{"formula": "RhCo2Ni", "sg": "Pmm2", "case": "+2.4% uniaxial strain along [010]", "xc": "GGA-PBE", "unit cell dimension a [Å]": 2.580, "lattice parameter b [Å]": 4.234, "c-axis lattice parameter [Å]": 4.400, "mass density [g/cc]": 9.653, "average nearest-neighbour interatomic distance [Å]": 2.523, "shortest center-to-vertex distance in the Co coordination polyhedron [Å]": 2.497}